Compound & Symmetry & Functional & Result \\
\hline
Ta$_{3}$SnGe$_{5}$ & No. 5 & r2SCAN & D$_{calc}$ 11.24 g/cm³; mean nearest-neighbour (NN) spacing 2.671 Å; unit-cell edge length a 5.042 Å; unit cell dimension b 8.765 Å; c-axis lattice parameter 6.853 Å; conventional unit-cell parameter β 90.41 deg \\
Y$_{6}$IrO$_{12}$ & No. 148 & r2SCAN & hole eff. mass (directional harmonic avg.) 2.912 m_e; largest on-site spin moment 1.671 Bohr magnetons \\